Computed values

According to mBEEF, Ni3Au4 in I4/mmm (no spin) (remark: doubtful: it includes the strain energy of another functional's geometry) has an energy relative to the ferromagnetic start of 61.30 meV per Ni atom.
At the HSE level, PtNi8 in I4/mmm (ISPIN = 1) (remark: doubtful: it includes the strain energy of another functional's geometry) shows an energy relative to the ferromagnetic start of 413.6 meV per Ni atom.
According to LDA, MgNi2O4 in I41/a (antiferromagnetic order between adjacent (110) planes) (remark: doubtful: it includes the strain energy of another functional's geometry) has an energy relative to the ferromagnetic start of 23.21 meV per Ni atom.
At the GGA-PBEsol level, Ni3Ag5 in Cmmm (ISPIN = 1) shows an energy relative to the ferromagnetic start of 1.38 meV per Ni atom.
According to optPBE-vdW, Ni6ZnIn in P-6m2 (antiferromagnetic order between adjacent (0001) planes) (remark: doubtful: it includes the strain energy of another functional's geometry) has an energy relative to the ferromagnetic start of 9.31 meV per Ni atom.
At the vdW-DF2 level, Pt5Ni3 in P4/mmm (antiferromagnetic order between adjacent (110) planes) (remark: doubtful: it includes the strain energy of another functional's geometry) shows an energy relative to the ferromagnetic start of 58.41 meV per Ni atom.
According to BEEF-vdW, Pt4NiAg in P4/mmm (antiferromagnetic order between adjacent (110) planes) (remark: doubtful: it includes the strain energy of another functional's geometry) has an energy relative to the ferromagnetic start of 70.82 meV per Ni atom.
At the HSE level, HfTaNb2Ni4Si8 in I4mm (spins alternating (110) planes) (remark: doubtful: it includes the strain energy of another functional's geometry) shows an energy relative to the ferromagnetic start of 111.5 meV per Ni atom.
At the r²SCAN-L level, Ni5In in Cmmm (antiferromagnetic order between adjacent (100) planes) (remark: doubtful: it includes the strain energy of another functional's geometry) shows an energy relative to the ferromagnetic start of 12.52 meV per Ni atom.
According to LDA+U, La2NiAlO6 in R-3 (ISPIN = 1) (remark: doubtful: it includes the strain energy of another functional's geometry) has an energy relative to the ferromagnetic start of 951.1 meV per Ni atom.
At the optB88-vdW level, LaNi2S4 in I41/a (antiferromagnetic order between adjacent (110) planes) (remark: doubtful: it includes the strain energy of another functional's geometry) shows an energy relative to the ferromagnetic start of 13.75 meV per Ni atom.
At the vdW-DF-C09 level, Ni3PtAg5 in Imm2 (antiferromagnetic order between adjacent (100) planes) (remark: doubtful: it includes the strain energy of another functional's geometry) shows an energy relative to the ferromagnetic start of 3.26 meV per Ni atom.
At the BEEF-vdW level, Pt7Ni in Fm-3m (antiferromagnetic order between adjacent (001) planes) (remark: doubtful: it includes the strain energy of another functional's geometry) shows an energy relative to the ferromagnetic start of 28.04 meV per Ni atom.
At the HSE level, L12 PtNi3 in Pm-3m (spins alternating (111) planes) (remark: doubtful: it includes the strain energy of another functional's geometry) shows an energy relative to the ferromagnetic start of 71.99 meV per Ni atom.
At the r²SCAN level, Pt4NiGa in Cmmm (antiferromagnetic order between adjacent (110) planes) (remark: doubtful: it includes the strain energy of another functional's geometry) shows an energy relative to the ferromagnetic start of 45.14 meV per Ni atom.
At the r²SCAN level, LiNi5 in R32 (no spin) (remark: doubtful: it includes the strain energy of another functional's geometry) shows an energy relative to the ferromagnetic start of 87.41 meV per Ni atom.
At the HSE level, K2NiPbO4 in P2/m (antiferromagnetic order between adjacent (100) planes) (remark: doubtful: it includes the strain energy of another functional's geometry) shows an energy relative to the ferromagnetic start of -1.47 meV per Ni atom.
At the GGA-PBEsol level, Ni2ZrSnO6 in R3 (no spin) shows an energy relative to the ferromagnetic start of 358.7 meV per Ni atom.
At the OFR2 level, Sr2NiO2Br2 in I4/mmm (no spin) (remark: doubtful: it includes the strain energy of another functional's geometry) shows an energy relative to the ferromagnetic start of 48.42 meV per Ni atom.
At the RPA@PBEsol level, PtNi in R-3m (no spin) (remark: doubtful: it includes the strain energy of another functional's geometry) shows an energy relative to the ferromagnetic start of 121.7 meV per Ni atom.
According to HISS, Au3Ni5 in I-4m2 (ISPIN = 1) (remark: doubtful: it includes the strain energy of another functional's geometry) has an energy relative to the ferromagnetic start of 819.3 meV per Ni atom.